- orthorhombic ZnSiN₂ (Pna2₁), +2% isotropic strain within the (010) plane: DFT (PBE) energy relative to the unstrained structure 10.05 meV per atom, avg. in-plane stress (+ = tension) 7.599 GPa
- LiVC₂O₆ (R3̄): r2SCAN meta-GGA net spin moment 0.20 Bohr magnetons per atom
- ZnCdGeSiO6 (R3), +2% uniaxial strain along [0001]: DFT (PBEsol) computed minimum direct energy gap 2.522 eV
- ordered Ta₀.₂₅Nb₀.₇₅As₀.₅P₀.₅ (Pmm2), -2.4% isotropic strain within the (001) plane: DFT (PBEsol) atomic volume 15.9 A^3/atom
- NiAs-type CrTe (P6₃/mmc), +2% isotropic strain within the (0001) plane: r2SCAN meta-GGA (remark: not the ground state) density of electronic states g(E) within roughly 0.2 eV on either side of the Fermi level 1.082 states/eV per atom, average Fermi velocity 3.281 10⁵ m/s, largest single-site spin moment (m_max) 3.750 μ_B; vs observed: unstrained CrTe (NiAs type, P63/mmc): ordered moment = 2.45 μB (for Cr)
- MgCu₂ (Fd3̄m), at p = 5 GPa: DFT (PBE) density of electronic states g(E) within roughly 0.2 eV on either side of the Fermi level 0.409 states/eV per atom
- AgPd₂Sn (R3m): SevenNet-l3i5 (machine-learned potential) atomic volume 17.4 A^3/atom
- GaCdInO₄ (R3m): DFT (PBEsol) (remark: without LO-TO splitting) top zone-centre optical mode 603 cm-1